DFT results

Formula & System & Functional & Remark & Result \\
\hline
an antiparallel bilayer of PtSe2 in AbC CbA stacking & at -4% biaxial strain, sites lettered from the bottom, anions in capitals & LDA & not checked against measurements & relative stacking energy (AbC AcB set to zero) 98.90 meV per unit cell; vdW gap d$_{vdW}$ (atomic plane to atomic plane) 3.739 Å \\
antiparallel bilayer of ZrSe2 with its upper layer shifted 1/6 of the cell's long diagonal from AbC CbA stacking & sites lettered from the bottom, anions in capitals, AbC AcB is at 1/3 & r2SCAN+rVV10 & not checked against measurements & relative stacking energy (AbC AcB set to zero) 41.48 meV per unit cell; vdW gap d$_{vdW}$ (atomic plane to atomic plane) 3.459 Å; electrostatic potential jump from the vacuum below to the vacuum above 14.6 mV \\
antiparallel-stacked bilayer PtS$_2$ (AbC CbA) & stacking listed bottom to top, anions in uppercase & rev-vdW-DF2 & not checked against measurements; sensitive to the choice of valence shells & relative stacking energy (AbC AcB set to zero) 107.45 meV per unit cell; vdW gap d$_{vdW}$ (atomic plane to atomic plane) 3.660 Å \\
antiparallel bilayer of SnSe2 on ZrSe2 midway between AbC AcB and AbC BaC stacking & bottom-up stacking notation, uppercase anions, strained into a commensurate 1×1 cell & rev-vdW-DF2 & not checked against measurements; sensitive to the choice of valence shells & relative stacking energy (AbC AcB set to zero) 22.42 meV per unit cell; vdW gap d$_{vdW}$ (atomic plane to atomic plane) 3.131 Å \\
antiparallel 2L HfS$_2$ at the AbC AcB → AbC BaC sliding midpoint & ε$_{biaxial}$ = -2%, registry given bottom first, anions in caps & LDA & not checked against measurements & relative stacking energy (AbC AcB set to zero) 10.20 meV per unit cell; vdW gap d$_{vdW}$ (atomic plane to atomic plane) 2.955 Å \\